Relaxed structures from a DFT study of interstitial O near the interface of Al2O3 on 4H-SiC(0001)

They can include metastable forms and reference structures, such as a clean host or a free molecule. Learned potentials proposed many of the starting structures, and made any amorphous part.

A periodic cell (Al100C150H8O163Si150, charge +2), relaxed in HSE06:
571
Lattice="10.6706 11.0892 0 -11.5242 11.0892 0 0.2194 0.2714 24.2736" pbc="T T T"
C -3.368 11.884 0.127
C 7.659 11.915 0.127
C -0.835 3.178 0.245
C -3.825 3.76 0.215
C 4.255 4.423 0.183
C -4.63 6.654 0.226
C 0.424 8.208 0.219
C -5.503 9.616 0.176
C 5.571 9.626 0.191
C -8.463 10.452 0.212
C -1.223 14.157 0.232
C -4.238 14.826 0.22
C 3.826 15.519 0.191
C -5.043 17.749 0.226
C 0.022 19.163 0.158
C -2.795 20.038 0.227
O -0.376 0.565 0.346
C 2.161 2.297 0.34
C -7.672 7.496 0.261
C 3.42 7.515 0.288
C -2.432 8.921 0.259
C 2.572 10.469 0.283
C -0.387 11.177 0.298
C -6.377 12.6 0.31
C 4.699 12.613 0.327
C 1.275 5.25 0.402
C -1.669 6.015 0.437
C 1.757 13.405 0.392
C 0.852 16.266 0.365
C -2.088 17.053 0.42
Si -2.551 2.562 0.814
Si -6.368 6.178 0.773
Si 4.721 6.189 0.779
Si -4.205 8.396 0.797
Si 6.873 8.403 0.814
Si -5.055 11.348 0.806
Si 5.979 11.361 0.825
Si -2.94 13.602 0.802
Si 0.6 20.765 0.831
Si -3.391 5.461 0.915
Si 1.693 7.027 0.891
Si -7.145 9.18 0.887
Si 3.901 9.204 0.919
Si 0.856 9.897 0.897
Si -2.114 10.683 0.863
Si 8.776 10.712 0.917
Si 0.005 12.92 0.907
Si -5.939 14.348 0.855
Si 5.145 14.36 0.857
Si -3.811 16.525 0.91
Si 1.291 18.018 0.859
Si 0.409 2.078 0.951
Si 2.615 4.057 1.011
Si -1.199 7.723 1.004
Si -8.054 12.14 0.969
Si 3.027 12.15 1.003
Si 2.191 15.112 1.023
Si -1.607 18.76 0.977
Si -0.423 4.816 1.086
Si -0.838 15.81 1.055
C -2.527 2.532 2.732
C -6.376 6.222 2.707
C 4.722 6.222 2.709
C -4.204 8.437 2.715
C 6.891 8.438 2.721
C -10.213 9.925 2.695
C 8.987 10.678 2.748
C -5.072 11.383 2.721
C 6.013 11.388 2.736
C -2.942 13.608 2.729
C 0.462 1.825 2.775
C -3.383 5.475 2.796
C 1.738 6.973 2.79
C -7.223 9.203 2.759
C 3.875 9.205 2.789
C 0.9 9.926 2.786
C -2.09 10.67 2.759
C -8.071 12.142 2.807
C 3.025 12.145 2.843
C 0.045 12.891 2.793
C -5.94 14.354 2.753
C 5.154 14.359 2.758
C -3.808 16.556 2.79
C 1.313 18.043 2.763
C -1.657 18.789 2.825
C 2.599 4.021 2.851
C -0.4 4.759 2.906
C -1.231 7.714 2.855
C 2.174 15.109 2.861
C -0.822 15.826 2.884
Si -1.264 1.323 3.406
Si -2.123 4.248 3.45
Si -5.096 4.997 3.398
Si 3.033 5.762 3.424
Si -2.951 7.208 3.418
Si -5.922 7.944 3.358
Si 5.165 7.944 3.369
Si -8.919 8.679 3.392
Si 2.172 8.695 3.427
Si -0.813 9.447 3.43
Si -3.794 10.161 3.379
Si 7.272 10.159 3.4
Si -6.766 10.907 3.406
Si 4.317 10.91 3.432
Si -9.782 11.648 3.386
Si 1.309 11.646 3.434
Si -1.673 12.391 3.404
Si -4.647 13.114 3.369
Si 6.436 13.122 3.38
Si -7.626 13.875 3.436
Si -2.543 15.319 3.437
Si -5.521 16.081 3.393
Si 2.611 16.841 3.424
Si -3.379 18.285 3.408
Si -1.246 20.519 3.389
Si 0.896 3.539 3.485
Si 0.047 6.496 3.483
Si 3.468 13.875 3.45
Si 0.466 14.597 3.473
Si -0.378 17.558 3.458
C -1.242 1.304 5.29
C 0.899 3.513 5.344
C -2.104 4.248 5.327
C 3.034 5.742 5.311
C 0.048 6.477 5.349
C -2.95 7.212 5.305
C 5.167 7.948 5.273
C -5.933 7.95 5.264
C -8.925 8.691 5.281
C 2.179 8.689 5.314
C -0.809 9.442 5.312
C -3.798 10.163 5.276
C 7.297 10.164 5.283
C -6.784 10.907 5.287
C 4.315 10.907 5.311
C -9.783 11.642 5.274
C 1.321 11.645 5.316
C -1.666 12.391 5.298
C -4.653 13.119 5.272
C 6.442 13.121 5.28
C -7.635 13.865 5.312
C 3.465 13.868 5.327
C 0.474 14.6 5.341
C -2.528 15.335 5.318
C -5.515 16.086 5.286
C 5.582 16.087 5.291
C 2.607 16.833 5.31
C -0.38 17.563 5.328
C -3.375 18.3 5.294
C -1.237 20.533 5.275
Si 0.469 1.783 5.934
Si 2.614 4.014 5.944
Si -3.382 5.491 5.934
Si -6.357 6.234 5.928
Si 4.742 6.23 5.929
Si -1.243 7.716 5.939
Si -4.23 8.445 5.92
Si 6.867 8.439 5.923
Si -7.209 9.181 5.914
Si 3.889 9.179 5.933
Si 0.899 9.92 5.942
Si -2.096 10.666 5.923
Si 9.002 10.665 5.917
Si -5.075 11.394 5.91
Si 6.019 11.397 5.925
Si -8.067 12.136 5.915
Si 3.03 12.139 5.938
Si 0.042 12.873 5.944
Si -2.955 13.612 5.928
Si 8.137 13.616 5.936
Si -5.921 14.359 5.918
Si 5.174 14.363 5.93
Si 2.183 15.103 5.946
Si -0.815 15.832 5.947
Si -3.806 16.575 5.925
Si 1.326 18.055 5.941
Si -1.667 18.801 5.921
Si 0.469 21.009 5.917
Si -0.391 4.749 5.957
Si 1.756 6.968 5.956
C 0.477 1.779 7.811
C 2.612 4.009 7.823
C -0.385 4.742 7.831
C -3.367 5.494 7.811
C 4.745 6.231 7.814
C 1.756 6.955 7.834
C -1.238 7.713 7.81
C -4.232 8.445 7.804
C 6.868 8.443 7.805
C -7.214 9.182 7.806
C 3.887 9.18 7.822
C 0.906 9.91 7.821
C -2.095 10.666 7.803
C 9.004 10.665 7.797
C -5.084 11.392 7.791
C 6.017 11.391 7.804
C -8.068 12.138 7.795
C 3.035 12.14 7.815
C 0.051 12.871 7.822
C -2.956 13.614 7.812
C 8.141 13.612 7.817
C -5.917 14.365 7.801
C 5.183 14.365 7.812
C 2.187 15.099 7.826
C -0.81 15.834 7.824
C -3.793 16.584 7.802
C 4.318 17.321 7.812
C 1.329 18.049 7.821
C -1.663 18.806 7.795
C 0.477 21.001 7.799
Si -0.818 3.007 8.436
Si -2.526 8.939 8.44
Si 8.574 8.938 8.437
Si -8.493 10.42 8.443
Si -0.377 11.138 8.437
Si -3.387 11.885 8.434
Si 7.711 11.884 8.444
Si -6.353 12.635 8.414
Si 4.747 12.636 8.43
Si -9.336 13.371 8.443
Si -1.243 14.098 8.433
Si -7.199 15.592 8.439
Si 3.899 15.594 8.443
Si -2.088 17.084 8.441
Si 0.044 19.275 8.445
Si -0.804 22.226 8.431
Si 1.326 5.23 8.466
Si -1.663 5.994 8.452
Si -4.643 6.72 8.457
Si 3.462 7.456 8.46
Si 0.47 8.184 8.457
Si -5.506 9.672 8.455
Si 5.593 9.668 8.463
Si 2.608 10.42 8.458
Si 1.763 13.372 8.452
Si -4.214 14.874 8.452
Si 6.884 14.874 8.464
Si 0.9 16.322 8.46
Si -5.068 17.805 8.455
Si 3.034 18.548 8.451
C -0.827 2.99 10.311
C -1.642 6.007 10.32
C -4.636 6.716 10.336
C 0.481 8.169 10.347
C -2.528 8.945 10.313
C 8.572 8.945 10.313
C -8.493 10.434 10.346
C -0.369 11.123 10.316
C -3.405 11.878 10.325
C 7.692 11.877 10.34
C -6.352 12.649 10.283
C 4.751 12.648 10.299
C -9.329 13.376 10.35
C -1.251 14.084 10.307
C -7.196 15.584 10.331
C 3.905 15.586 10.334
C -2.069 17.1 10.31
C -5.061 17.801 10.336
C 3.027 18.545 10.345
C 0.055 19.263 10.337
C -0.797 22.212 10.312
C 1.324 5.209 10.37
C 3.453 7.449 10.353
C -5.515 9.669 10.361
C 5.585 9.66 10.365
C 2.61 10.432 10.36
C 1.773 13.377 10.359
C -4.199 14.895 10.364
C 6.9 14.895 10.377
C 0.901 16.304 10.365
Si 0.472 1.767 10.897
Si 2.627 4.008 10.942
Si -0.415 4.727 10.945
Si 4.763 6.226 10.942
Si -7.222 9.179 10.948
Si -2.099 10.661 10.9
Si 9 10.66 10.907
Si -8.038 12.163 10.949
Si 0.047 12.858 10.896
Si -2.964 13.598 10.884
Si 8.132 13.598 10.904
Si -5.899 14.362 10.908
Si 5.2 14.363 10.921
Si 2.202 15.101 10.945
Si -0.839 15.822 10.936
Si 4.335 17.321 10.94
Si -3.316 5.558 11.038
Si 1.75 6.925 10.967
Si -1.243 7.73 10.959
Si -4.226 8.433 10.995
Si 6.875 8.427 10.996
Si 3.876 9.171 10.957
Si 0.907 9.887 10.953
Si -5.119 11.4 10.966
Si 5.976 11.388 10.98
Si 3.064 12.162 10.961
Si -3.74 16.641 11.029
Si 1.325 18.021 10.962
Si -1.666 18.82 10.955
Si 0.479 20.979 10.95
H 0.492 1.721 12.374
H 4.735 6.196 12.432
H 0.069 12.812 12.37
H 4.301 17.296 12.431
O -0.533 4.636 12.526
O -2.013 10.734 12.532
O 9.092 10.734 12.541
O -3.069 13.525 12.544
O -0.959 15.748 12.517
O 2.794 4.016 12.623
O 1.835 6.873 12.629
O -1.35 7.905 12.61
O -4.189 8.31 12.592
O 6.919 8.295 12.594
O -7.343 9.281 12.599
O 3.755 9.258 12.609
O 0.896 9.685 12.597
O 5.753 11.434 12.61
O -5.331 11.486 12.601
O -7.893 12.26 12.624
O 3.216 12.253 12.638
O 8.035 13.53 12.571
O -5.896 14.28 12.581
O 5.202 14.284 12.592
O 2.369 15.113 12.624
O 1.413 17.981 12.623
O -1.768 18.991 12.609
O 0.464 20.781 12.597
O -3.12 5.743 12.659
O -3.535 16.813 12.655
Al -2.991 7.435 13.545
Al 4.25 10.831 13.472
Al -6.836 10.858 13.478
Al -7.469 14.001 13.528
Al 3.618 14 13.548
Al -3.41 18.506 13.546
Al -1.71 4.056 13.684
Al 2.023 8.48 13.662
Al -0.927 9.43 13.68
Al -1.943 12.117 13.743
Al -4.603 13.401 13.705
Al -2.154 15.154 13.655
Al 1.625 19.592 13.654
Al -1.363 20.519 13.685
Al 9.143 12.117 13.765
Al 6.49 13.448 13.755
Al 2.562 5.4 13.93
Al 2.145 16.503 13.924
O -1.181 13.687 14.13
O -0.755 2.586 14.19
O -0.613 11.105 14.409
O 10.446 11.089 14.456
O -3.34 3.768 14.589
O -2.392 8.91 14.612
O -8.349 10.125 14.605
O 2.734 10.132 14.603
O -3.548 12.102 14.588
O 7.535 12.108 14.606
O -6.403 12.994 14.614
O 4.733 13.048 14.634
O -3.784 14.828 14.555
O -2.81 19.962 14.62
O 3.948 4.374 14.722
O 2.887 7.064 14.718
O 3.522 15.477 14.725
O 2.473 18.17 14.708
O 0.491 8.77 14.769
O 0.094 19.93 14.8
Al -10.036 10.95 14.896
Al 1.096 11.022 14.867
O 1.608 12.734 14.891
O 0.853 15.616 14.943
O 1.287 4.507 14.968
O -9.532 12.669 14.972
Al 0.295 13.863 15.048
Al 0.717 2.751 15.116
O -1.307 5.196 15.061
O -5.901 10.421 15.095
O -1.755 16.28 15.053
O -3.444 6.818 15.239
O 5.151 10.485 15.157
O -3.887 17.885 15.24
Al -3.113 5.138 15.717
Al -3.58 16.188 15.683
Al -4.4 11.168 15.76
Al 6.703 11.171 15.789
Al 0.169 5.474 15.966
Al -7.22 9.575 16.024
Al -0.272 16.554 15.955
Al 3.822 9.619 16.07
Al -2.935 8.382 16.212
Al 4.331 12.441 16.229
Al -6.78 12.47 16.243
Al -3.35 19.429 16.22
Al -7.074 15.481 16.407
Al 4.031 15.459 16.41
Al 2.851 7.161 16.471
Al 2.435 18.229 16.463
O 0.989 6.885 16.614
Al 0.384 8.612 16.59
O 0.591 10.654 16.62
O -0.558 13.448 16.627
O 0.571 17.958 16.583
Al -0.016 19.685 16.634
O -0.125 2.374 16.733
O -10.514 10.633 16.703
O -5.29 15.461 16.738
O -6.541 7.969 16.796
O 4.538 8.01 16.824
O 5.811 15.444 16.771
O -8.748 8.868 16.865
O 2.318 8.874 16.851
O -3.718 10.015 16.895
O 7.417 10.002 16.901
O 5.982 12.448 16.902
O -5.113 12.469 16.867
O -7.535 11.071 17.012
O 3.477 11.118 17.047
O 3.638 13.839 17.125
O -7.446 13.868 17.149
O -1.38 8.444 17.154
O -1.798 19.506 17.152
O -2.2 5.082 17.326
O 3.268 5.538 17.263
O -2.689 16.047 17.294
O 2.832 16.601 17.253
Al 0.375 0.961 17.62
O 0.366 4.714 17.626
Al -0.186 12.006 17.558
O -0.093 15.777 17.617
O -3.791 7.457 17.712
Al -4.658 14.03 17.664
Al 6.429 14.01 17.692
Al -1.485 14.61 17.726
O -4.24 18.488 17.727
Al -1.064 3.616 17.788
Al -9.064 10.465 17.806
Al 1.922 10.422 17.864
O -2.992 13.661 18.09
O 8.12 13.701 18.064
Al -5.458 7.761 18.185
Al 5.62 7.756 18.204
O -9.542 12.213 18.334
Al 1.882 5.201 18.405
Al -2.426 6.51 18.35
O 1.415 12.165 18.389
Al 1.454 16.223 18.386
Al -2.99 17.394 18.358
Al 2.854 13.17 18.55
O 0.593 9.078 18.633
O -1.423 11.192 18.552
Al -8.187 13.269 18.629
O 0.155 19.968 18.63
Al -3.983 10.294 18.673
Al 7.155 10.26 18.681
O -5.558 9.463 18.869
O 5.573 9.454 18.916
Al -1.192 9.099 18.97
O 10.075 11.434 19.009
Al -1.583 19.816 18.983
O 2.371 3.592 19.228
O -0.89 13.678 19.223
O 1.952 14.615 19.182
O -5.4 14.502 19.333
O -0.564 2.855 19.385
O -1.264 7.267 19.433
O -8.452 10.007 19.37
O 2.721 9.988 19.354
Al -2.367 12.52 19.398
O 5.754 14.543 19.376
O -1.729 18.08 19.37
O -5.714 6.434 19.492
O 5.331 6.434 19.522
O 7.087 11.832 19.509
O -6.921 12.243 19.503
O 4.192 12.28 19.503
Al 8.721 12.665 19.468
O -2.903 9.313 19.618
O 8.281 9.256 19.553
O -4.163 11.881 19.559
O 1.699 6.453 19.691
Al -6.806 10.421 19.668
Al 4.33 10.463 19.682
O 1.299 17.474 19.678
O -2.936 5.529 19.758
Al 1.786 8.428 19.844
O -3.475 16.483 19.786
Al 1.414 19.422 19.787
Al -4.587 5.119 19.925
Al -5.136 16.141 19.968
Al 0.589 13.895 20.093
Al 0.987 2.932 20.158
Al -5.555 13.071 20.415
O -7.619 8.131 20.511
Al 5.372 13.23 20.527
O 3.375 8.128 20.635
Al -1.668 6.307 20.917
Al 10.655 11.265 20.856
Al -2.137 17.249 20.924
O -1.292 20.578 20.919
Al -6.641 6.86 21.029
O -0.885 9.697 20.982
O 1.08 12.439 21.048
O -10.04 12.473 20.997
Al 4.422 6.89 21.064
O -1.916 12.235 21.206
O 0.254 15.222 21.194
O 0.713 4.233 21.266
O 9.187 12.224 21.274
Al 1.524 5.853 21.446
Al 8.505 9.124 21.383
Al -2.579 9.189 21.411
O -6.578 10.304 21.432
Al 1.062 16.862 21.412
O 1.369 9.083 21.537
O 4.516 10.321 21.45
Al -0.379 11.349 21.512
O 0.998 19.977 21.488
O 3.42 5.481 21.624
O -7.124 13.656 21.59
O 3.936 13.672 21.632
O 2.987 16.57 21.611
O -2.808 7.406 21.726
O -0.55 17.835 21.709
O -3.255 18.428 21.674
O -4.645 5.146 21.767
O -0.082 6.839 21.757
O -5.361 7.858 21.847
O -4.338 13.4 21.792
O 6.743 13.415 21.787
O -5.126 16.2 21.808
O 5.732 7.859 21.856
O -1.871 4.71 22.028
Al -8.042 9.278 21.988
O -3.832 10.35 21.974
O 7.269 10.308 21.956
O -2.297 15.713 22.02
Al 3.025 9.335 22.052
Al -8.524 12.535 22.059
Al 2.502 12.527 22.164
Al -3.271 12.017 22.387
Al 7.79 11.998 22.362
Al -0.441 19.532 22.438
Al -3.455 3.961 22.52
Al -0.017 8.534 22.537
Al -5.341 9.574 22.486
Al 5.738 9.569 22.498
Al -3.898 15.009 22.53
Al -4.204 6.78 22.571
Al -7.587 15.151 22.616
Al 3.459 15.173 22.648
Al -4.649 17.844 22.569
Al -0.684 15.263 22.737
Al -0.274 4.324 22.761
O -0.34 22.037 22.781
O -8.341 10.951 22.999
O -7.541 8.055 23.128
O -1.739 9.162 23.14
O 2.758 10.963 23.059
O -2.183 20.19 23.112
O 2.577 2.783 23.175
O 3.549 8.076 23.154
O -0.023 11.478 23.16
O 2.149 13.903 23.214
O 0.801 16.319 23.224
O 1.232 5.308 23.268
H -6.17 12.872 23.49
H 4.895 12.87 23.509
H -1.393 6.334 23.623
H -1.813 17.356 23.606
C -10.911 11.014 23.989
